Calculated properties

PBE run on Ta2Ti2CN (Pm), on the lattice of Hf2Ti2CN finished: average nearest-neighbor distance ⟨d_NN⟩ = 2.168 Å, mean Ta-site bond distance (CN = 3) = 2.219 Å
r²SCAN run on NbAs (I41md, no. 109), keeping the NbP lattice finished: average nearest-neighbor distance ⟨d_NN⟩ = 2.541 Å, mean As-site bond distance (CN = 6) = 2.542 Å
PBEsol run on TiSiC2 (P3m1, no. 156), (0001) biaxial strain, ε_∥ = +3%, ε_⊥ = 0 finished: average nearest-neighbor distance ⟨d_NN⟩ = 1.966 Å, minimum first-shell distance around C = 1.913 Å, longest C bond length in the first coordination shell = 2.095 Å
PBE run on WN (P-6m2, no. 187), keeping the TaN lattice finished: average nearest-neighbor distance ⟨d_NN⟩ = 2.236 Å, mean W-site bond distance (CN = 6) = 2.236 Å
PBEsol run on ordered In0.25Ga0.5Al0.25P (Cm, no. 8), +4.5% [010]/[001] shear strain finished: average nearest-neighbor distance ⟨d_NN⟩ = 2.371 Å, minimum first-shell distance around Al = 2.341 Å, longest Al bond length in the first coordination shell = 2.411 Å
PBEsol run on 21R-SiC (R3m), +4.5% shear strain between [11-20] and [1-100] finished: average nearest-neighbor distance ⟨d_NN⟩ = 1.873 Å, minimum first-shell distance around Si = 1.872 Å, longest Si bond length in the first coordination shell = 1.904 Å
LDA run on ordered Ta0.5Nb0.5C (P-6m2, no. 187), (0001) biaxial strain, ε_∥ = -2.4%, ε_⊥ = 0 finished: average nearest-neighbor distance ⟨d_NN⟩ = 2.210 Å, minimum first-shell distance around Nb = 2.215 Å, longest Nb bond length in the first coordination shell = 2.215 Å
PBE run on rutile GeO2 (P42/mnm, no. 136), +4.5% [110]/[001] shear strain finished: average nearest-neighbor distance ⟨d_NN⟩ = 1.884 Å, minimum first-shell distance around O = 1.867 Å, longest O bond length in the first coordination shell = 1.950 Å
PBEsol run on Cu3Se2Te (P3m1, no. 156), (0001) biaxial strain, ε_∥ = +2%, ε_⊥ = 0 finished: average nearest-neighbor distance ⟨d_NN⟩ = 2.450 Å, minimum first-shell distance around Cu = 2.373 Å, longest Cu bond length in the first coordination shell = 2.758 Å
PBEsol run on ordered Sn3P0.5As1.5 (R-3m, no. 166), keeping the Cd6PAs3 lattice finished: average nearest-neighbor distance ⟨d_NN⟩ = 2.668 Å, mean Sn-site bond distance (CN = 4) = 2.726 Å
PBEsol run on Ca2BaF6 (P-3m1, no. 164), keeping the SrCa2F6 lattice finished: average nearest-neighbor distance ⟨d_NN⟩ = 2.303 Å, mean Ba-site bond distance (CN = 8) = 2.532 Å
PBE run on HfTi5N6 (P-6m2), on the lattice of HfZr5N6 finished: average nearest-neighbor distance ⟨d_NN⟩ = 2.281 Å, mean Ti-site bond distance (CN = 6) = 2.284 Å
PBE run on GaCa4LiAs4 (Cm, no. 8), under uniaxial strain of +2.4% in the [001] direction, other dimensions fixed finished: average nearest-neighbor distance ⟨d_NN⟩ = 2.696 Å, minimum first-shell distance around As = 2.481 Å, longest As bond length in the first coordination shell = 3.126 Å
LDA run on Sn2GeTe3 (P-3m1), +2.4% uniaxial strain along [1-100], other dimensions held finished: average nearest-neighbor distance ⟨d_NN⟩ = 3.037 Å, minimum first-shell distance around Te = 2.965 Å, longest Te bond length in the first coordination shell = 3.150 Å
PBE run on Pb2SSe (R-3m), +1.5% shear strain between [1-100] and [0001] finished: average nearest-neighbor distance ⟨d_NN⟩ = 3.015 Å, minimum first-shell distance around Se = 3.075 Å, longest Se bond length in the first coordination shell = 3.105 Å
PBE+D3(BJ) run on CrO3 (Ama2, no. 40), (010) biaxial strain, ε_∥ = +1.6%, ε_⊥ = 0 finished: average nearest-neighbor distance ⟨d_NN⟩ = 1.627 Å, minimum first-shell distance around Cr = 1.581 Å, longest Cr bond length in the first coordination shell = 1.761 Å